We ran DFT-r2SCAN on an O atom (bonded to 3 In; 3.19 Å from the defect) at an O vacancy holding two H (charge 0; as two H on metals; the missing O was bonded to 2 In and 2 Zn; nearest metals In at 2.0 Å, Zn at 2.2 Å, In at 2.3 Å, Zn at 2.5 Å and Zn at 3.5 Å) in low-density amorphous InGaZnO4 (5.53 g/cm³) (remark: such values missed their lab check; a learned potential made the glass) and found that its oxygen-17 quadrupolar coupling C_Q is 3.81 MHz and its asymmetry ηQ of the quadrupole coupling tensor is 0.63.